Computed values

Q: What does r2SCAN shifted to the HSE06 gap give for Al16Si2B6O37 [C2/m]?
A: The long-wavelength limit of the optical refractive index n_∞ is 1.60, the optical permittivity ε_opt is 2.55, the index of refraction n for 589 nm light is 1.61, the zero-frequency electronic birefringence Δn(0) is 0.018, the Δn at 589 nm is 0.019 and the Abbe no. is 89.

Q: What does HSE06 hybrid DFT give for monoclinic Cd2SO6H2 [P21/c, #14]?
A: The theoretical band gap is 4.7 eV.

Q: What does r2SCAN meta-GGA give for tetragonal Ga2ZnCu4Mg [P4/mmm, #123]?
A: The average atomic basin volume of magnesium from Bader analysis is 5.3 Å3, the average atomic basin volume of copper from Bader analysis is 14.5 Å3, the average atomic basin volume of zinc from Bader analysis is 12.0 Å3 and the average atomic basin volume of gallium from Bader analysis is 15.4 Å3.

Q: What does r2SCAN meta-GGA give for cubic InPt4Dy [F-43m, #216]?
A: The intensity reflection coefficient at 450 nm is 53 %, the intensity reflection coefficient at 550 nm is 60 %, the intensity reflection coefficient at 633 nm is 54 % and the intensity reflection coefficient at 650 nm is 54 %.

Q: What does r2SCAN+rVV10 give for C17H21BrO [P21]?
A: The theoretical band gap is 3.7 eV.

Task: estimate the HSE06 hybrid DFT result for cubic Cu3Ag4RbF12 [Im-3, #204].
Answer: max. abs. magnetic moment per Cu atom (within atomic spheres) 0.80 μ_B and max. abs. magnetic moment per Ag atom (within atomic spheres) 0.17 μ_B

Task: estimate the r2SCAN meta-GGA result for tetragonal Co5ZrY4 [P4/mmm, #123].
Answer: mean Bader charge on yttrium atoms 1.42 e, mean Bader charge on zirconium atoms 1.30 e and mean Bader charge on cobalt atoms -1.40 e

Task: estimate the r2SCAN meta-GGA result for monoclinic Sc6PS3 [P21/m, #11].
Answer: shortest Sc–S bond length 2.48 angstrom and shortest Sc–P bond length 2.64 angstrom

Q: What does r2SCAN meta-GGA give for monoclinic BeKH3 [P21/c, #14]?
A: The potassium electric field gradient (V_zz) is -1.03 ×10²¹ V/m², the electric field gradient asymmetry η at the potassium nucleus is 0.50, the magnitude of C_Q(K) is 1.50 MHz, the position of the highest-frequency peak in the potassium NQR spectrum is 0.780 MHz, the beryllium electric field gradient (V_zz) is 0.67 ×10²¹ V/m² and the electric field gradient asymmetry η at the beryllium nucleus is 0.49.

Task: estimate the r2SCAN+U+rVV10 result for trigonal VYTlCl6 [P-31c, #163].
Answer: shortest V–Cl bond length 2.50 angstrom, shortest Y–Cl bond length 2.64 angstrom and shortest Tl–Cl bond length 3.15 angstrom

Task: estimate the r2SCAN meta-GGA result for hexagonal PtLaP [P63/mmc, #194].
Answer: intraband plasma frequency 2.76 eV, root-mean-square Fermi velocity 4.77 ×10⁵ m/s, ρλ 31.6 ×10⁻¹⁶ Ω m², minimum unscreened plasma frequency 1.99 eV, ω_p,max 3.08 eV and resistivity × MFP along the best axis 25.8 ×10⁻¹⁶ Ω m²

Q: What does r2SCAN meta-GGA give for tetragonal Ga2Pd9Zr [P4/mmm, #123]?
A: The intensity reflection coefficient at 450 nm is 64 %, the intensity reflection coefficient at 550 nm is 62 %, the intensity reflection coefficient at 633 nm is 60 % and the intensity reflection coefficient at 650 nm is 59 %.

Task: estimate the r2SCAN meta-GGA result for monoclinic CuFeP6 [C2/m, #12].
Answer: intraband plasma frequency 2.13 eV, root-mean-square Fermi velocity 2.87 ×10⁵ m/s, ρλ 33.8 ×10⁻¹⁶ Ω m², minimum unscreened plasma frequency 1.59 eV, ω_p,max 2.43 eV and resistivity × MFP along the best axis 26.7 ×10⁻¹⁶ Ω m²

Task: estimate the r2SCAN meta-GGA result for Ir-193 Mossbauer data on orthorhombic IrCoCr2 [Pmm2, #25].
Answer: iridium isomer shift referenced to metallic iridium 1.43 mm/s

Q: What does r2SCAN meta-GGA give for LiPaZrS4 [Imma]?
A: The average atomic basin volume of lithium from Bader analysis is 4.0 Å3, the average atomic basin volume of protactinium from Bader analysis is 20.0 Å3, the average atomic basin volume of zirconium from Bader analysis is 13.6 Å3 and the average atomic basin volume of sulfur from Bader analysis is 31.3 Å3.

Task: estimate the r2SCAN+U shifted to the HSE06 gap result for trigonal WCrLaO6 [P-31c, #163].
Answer: ordinary refractive index at 589 nm 2.19 and refractive index along the c axis at 589 nm 2.12